MoCl4 + 4/3 (CH3)3CNH2 → Mo + 4/3 CH3C(CH2)CH3 + 2/3 N2 + 4 HCl (Mo solid, all other species in the gas phase); rev-vdW-DF2 (remark: this method missed its lab check, putting depositions too far uphill); electronic energy change of the reaction, ΔE: 2.52 eV; reaction Gibbs energy at 200 °C with all gaseous species at partial pressures of 1 bar: -0.36 eV; reaction Gibbs energy at 300 °C with all gaseous species at partial pressures of 1 bar: -0.85 eV; reaction Gibbs energy at 400 °C with all gaseous species at partial pressures of 1 bar: -1.35 eV
the reaction Rh(C2H4)2(acac)(g) + 8 H2O(g) → Rh(s) + 2 C2H4(g) + 5 CO2(g) + 23/2 H2(g), acac: acetylacetonate; optB88-vdW//rev-vdW-DF2 (remark: this method missed its lab check, putting depositions too far uphill); electronic energy change of the reaction, ΔE: 4.15 eV; reaction Gibbs energy at 200 °C with all gaseous species at partial pressures of 1 bar: -3.38 eV; reaction Gibbs energy at 300 °C with all gaseous species at partial pressures of 1 bar: -4.49 eV; reaction Gibbs energy at 400 °C with all gaseous species at partial pressures of 1 bar: -5.62 eV
reaction 3 Rh(acac)3(g) + 4/3 Si3H8(g) → Rh3Si4(s) + 9 CH3CCH(g) + 63/8 CH2CO(g) + 9/4 CO2(g) + 16/3 H2(g) + 45/8 H2O(g), acac: acetylacetonate; optB88-vdW//rev-vdW-DF2 (remark: this method missed its lab check, putting depositions too far uphill); electronic energy change of the reaction, ΔE: 23.22 eV; reaction Gibbs energy at 200 °C with all gaseous species at partial pressures of 1 bar: 1.43 eV; reaction Gibbs energy at 300 °C with all gaseous species at partial pressures of 1 bar: -2.61 eV; reaction Gibbs energy at 400 °C with all gaseous species at partial pressures of 1 bar: -6.64 eV
conversion of MoI4(g) + 6 SiH3Cl(g) into MoSi2(s) + SiI4(g) + 3 SiCl2(g) + 9 H2(g); RPBE//rev-vdW-DF2 (remark: this method missed its lab check, putting depositions too far uphill); electronic energy change of the reaction, ΔE: 1.26 eV; reaction Gibbs energy at 200 °C with all gaseous species at partial pressures of 1 bar: -2.21 eV; reaction Gibbs energy at 300 °C with all gaseous species at partial pressures of 1 bar: -2.85 eV; reaction Gibbs energy at 400 °C with all gaseous species at partial pressures of 1 bar: -3.49 eV
reaction NbI5(g) + Si2Cl6(g) + 11/2 H2(g) → NbSi2(s) + 6 HCl(g) + 5 HI(g); RPBE//rev-vdW-DF2 (remark: this method missed its lab check, putting depositions too far uphill); electronic energy change of the reaction, ΔE: 5.48 eV; reaction Gibbs energy at 200 °C with all gaseous species at partial pressures of 1 bar: 2.78 eV; reaction Gibbs energy at 300 °C with all gaseous species at partial pressures of 1 bar: 2.25 eV; reaction Gibbs energy at 400 °C with all gaseous species at partial pressures of 1 bar: 1.74 eV
reaction Ru(acac)3(g) + 3/2 CH3CH(CH3)OH(g) → Ru(s) + 3/2 CH3C(CH3)O(g) + 6 C2H4(g) + 3 CO2(g), acac: acetylacetonate; optB88-vdW//rev-vdW-DF2 (remark: this method missed its lab check, putting depositions too far uphill); electronic energy change of the reaction, ΔE: 4.13 eV; reaction Gibbs energy at 200 °C with all gaseous species at partial pressures of 1 bar: -2.55 eV; reaction Gibbs energy at 300 °C with all gaseous species at partial pressures of 1 bar: -3.81 eV; reaction Gibbs energy at 400 °C with all gaseous species at partial pressures of 1 bar: -5.05 eV
reaction NiCp(NO)(g) + Si2H6(g) → NiSi2(s) + 2 C2H2(g) + CO(g) + 2 H2(g) + NH3(g); rev-vdW-DF2 (remark: this method missed its lab check, putting depositions too far uphill); electronic energy change of the reaction, ΔE: 1.02 eV; reaction Gibbs energy at 200 °C with all gaseous species at partial pressures of 1 bar: -1.74 eV; reaction Gibbs energy at 300 °C with all gaseous species at partial pressures of 1 bar: -2.29 eV; reaction Gibbs energy at 400 °C with all gaseous species at partial pressures of 1 bar: -2.84 eV
reaction IrCl(CO)3(g) + HCOOH(g) → Ir(s) + CO2(g) + 3 CO(g) + 1/2 H2(g) + HCl(g); r2SCAN+rVV10//rev-vdW-DF2 (remark: this method missed its lab check, putting depositions too far uphill); electronic energy change of the reaction, ΔE: 2.09 eV; reaction Gibbs energy at 200 °C with all gaseous species at partial pressures of 1 bar: -0.40 eV; reaction Gibbs energy at 300 °C with all gaseous species at partial pressures of 1 bar: -0.85 eV; reaction Gibbs energy at 400 °C with all gaseous species at partial pressures of 1 bar: -1.29 eV
the reaction Sc(Me-amd)Cp2(g) + 4 [Al(CH3)2Cl]2(g) → Al3Sc(s) + AlCp(g) + 4 Al(CH3)Cl2(g) + 17/5 CpH(g) + CH3NCCH2(g) + HCN(g) + 59/5 H2(g), Me-amd: N,N'-dimethylacetamidinate; rev-vdW-DF2 (remark: this method missed its lab check, putting depositions too far uphill); electronic energy change of the reaction, ΔE: 18.92 eV; reaction Gibbs energy at 200 °C with all gaseous species at partial pressures of 1 bar: 6.38 eV; reaction Gibbs energy at 300 °C with all gaseous species at partial pressures of 1 bar: 4.28 eV; reaction Gibbs energy at 400 °C with all gaseous species at partial pressures of 1 bar: 2.18 eV
reaction IrCp(CO)2(g) + 4 AlH(CH3)2(g) → IrAl(s) + AlCp(g) + 2 Al(CH3)3(g) + 2 CO(g) + H2(g) + 2 CH4(g); rev-vdW-DF2 (remark: this method missed its lab check, putting depositions too far uphill); electronic energy change of the reaction, ΔE: -3.10 eV; reaction Gibbs energy at 200 °C with all gaseous species at partial pressures of 1 bar: -4.31 eV; reaction Gibbs energy at 300 °C with all gaseous species at partial pressures of 1 bar: -4.58 eV; reaction Gibbs energy at 400 °C with all gaseous species at partial pressures of 1 bar: -4.85 eV
reaction [ScCl3]2(g) → 2 ScCl3(s); rev-vdW-DF2 (remark: this method missed its lab check, putting depositions too far uphill); electronic energy change of the reaction, ΔE: -2.75 eV; reaction Gibbs energy at 200 °C with all gaseous species at partial pressures of 1 bar: -1.50 eV; reaction Gibbs energy at 300 °C with all gaseous species at partial pressures of 1 bar: -1.25 eV; reaction Gibbs energy at 400 °C with all gaseous species at partial pressures of 1 bar: -1.01 eV
reaction 7/4 NiSi2(s) + SiH3N(CH3)2(g) → 1/4 Si3N4(s) + 7/4 NiSi(s) + 2 SiC(s) + 9/2 H2(g); r2SCAN+rVV10//rev-vdW-DF2 (remark: not checked against measurements); electronic energy change of the reaction, ΔE: -2.15 eV; reaction Gibbs energy at 200 °C with all gaseous species at partial pressures of 1 bar: -4.36 eV; reaction Gibbs energy at 300 °C with all gaseous species at partial pressures of 1 bar: -4.67 eV; reaction Gibbs energy at 400 °C with all gaseous species at partial pressures of 1 bar: -5.00 eV
reaction 4 Mo(s) + N2H4(g) → 2 Mo2N(s) + 2 H2(g); RPBE//rev-vdW-DF2 (remark: not checked against measurements); electronic energy change of the reaction, ΔE: -1.28 eV; reaction Gibbs energy at 200 °C with all gaseous species at partial pressures of 1 bar: -2.22 eV; reaction Gibbs energy at 300 °C with all gaseous species at partial pressures of 1 bar: -2.32 eV; reaction Gibbs energy at 400 °C with all gaseous species at partial pressures of 1 bar: -2.42 eV
reaction 4 Al(CH3CH(CH2)CH3)3(g) + 1/2 [RhCl3]2(g) → RhAl(s) + 3 Al(CH3CH(CH2)CH3)2Cl(g) + 6 CH3C(CH2)CH3(g) + 3 H2(g); optB88-vdW//rev-vdW-DF2 (remark: this method missed its lab check, putting depositions too far uphill); electronic energy change of the reaction, ΔE: -3.03 eV; reaction Gibbs energy at 200 °C with all gaseous species at partial pressures of 1 bar: -9.21 eV; reaction Gibbs energy at 300 °C with all gaseous species at partial pressures of 1 bar: -10.32 eV; reaction Gibbs energy at 400 °C with all gaseous species at partial pressures of 1 bar: -11.42 eV
reaction 3 Ir(C2H4)2Cp(g) + 10 SiH2I2(g) → Ir3Si5(s) + 3 CpH(g) + 5 SiI4(g) + 6 C2H4(g) + 17/2 H2(g); optB88-vdW//rev-vdW-DF2 (remark: this method missed its lab check, putting depositions too far uphill); electronic energy change of the reaction, ΔE: -5.64 eV; reaction Gibbs energy at 200 °C with all gaseous species at partial pressures of 1 bar: -11.10 eV; reaction Gibbs energy at 300 °C with all gaseous species at partial pressures of 1 bar: -12.15 eV; reaction Gibbs energy at 400 °C with all gaseous species at partial pressures of 1 bar: -13.20 eV
the reaction Co(tmeda)Cl2(g) + 3 SiH3CH3(g) → CoSi2(s) + tmeda(g) + SiCl2(g) + 3/2 C2H4(g) + 6 H2(g), tmeda: tetramethylethylenediamine; rev-vdW-DF2 (remark: this method missed its lab check, putting depositions too far uphill); electronic energy change of the reaction, ΔE: 1.40 eV; reaction Gibbs energy at 200 °C with all gaseous species at partial pressures of 1 bar: -2.19 eV; reaction Gibbs energy at 300 °C with all gaseous species at partial pressures of 1 bar: -2.82 eV; reaction Gibbs energy at 400 °C with all gaseous species at partial pressures of 1 bar: -3.45 eV
reaction Ni(iPr-dad)2(g) + AlI3(g) → NiAl(s) + 6 C2H2(g) + 4 HCN(g) + 13/2 H2(g) + 3 HI(g), iPr-dad: 1,4-diisopropyl-1,4-diazabutadiene; r2SCAN+rVV10//rev-vdW-DF2 (remark: this method missed its lab check, putting depositions too far uphill); electronic energy change of the reaction, ΔE: 27.42 eV; reaction Gibbs energy at 200 °C with all gaseous species at partial pressures of 1 bar: 12.21 eV; reaction Gibbs energy at 300 °C with all gaseous species at partial pressures of 1 bar: 9.60 eV; reaction Gibbs energy at 400 °C with all gaseous species at partial pressures of 1 bar: 6.97 eV